DFT results

An O atom (bonded to 2 Ga and 1 Zn at 1.88 to 1.94 Å) in a-InGaZnO₄ (non-defective cell, melt-quench realization 3) was studied in LAK on r2SCAN geometries (remark: such values missed their lab check; a learned potential made the glass), where its electric quadrupole coupling constant C_Q of the O-17 nucleus equals 4.92 MHz.